Calculated properties

Calculations on CO adsorbed on Si(100)-(2×1), with one H on each dimer atom (coverage 0.85 per nm², intact) with rev-vdW-DF2//r2SCAN+rVV10 (remark: not checked against measurements; at best metastable, as a reacted form is lower in r2SCAN+rVV10) yield an E_ads (negative for stable adsorption) of -0.14 eV.
Calculations on butanal adsorbed on dried amorphous SiO2, with strained, exposed Si and 1.4 free OH per nm² (molecular adsorption, coverage 0.69 nm⁻²) with r2SCAN+rVV10 (remark: this method missed its lab check; one small patch, and a learned potential made the glass; the surface is metastable, as it has a lower form; at best metastable, as a reacted form is lower in r2SCAN+rVV10) yield an E_ads (negative for stable adsorption) of -1.30 eV.